* CsZnP (space group P63/mmc): PBEsol electron effective mass 0.33 m_e
* RbKMgCl4 (space group I4mm): HSE06 electron effective mass 0.40 m_e
* GaAlInB2N5 (space group Cm): LDA electron effective mass 0.42 m_e
* Zn3Mg3Se5Te (space group P3m1): TASK electron effective mass 0.21 m_e
* InAl5As3Sb3 (space group P3m1): TASK electron effective mass 0.15 m_e
* AgInSiSe4 (space group I-4): r2SCAN+SOC electron effective mass 0.20 m_e
* Fr2NaGaF6 (space group Fm-3m): r²SCAN electron effective mass 0.42 m_e
* Ca3NF3 (space group P21/m): MS1 electron effective mass 0.55 m_e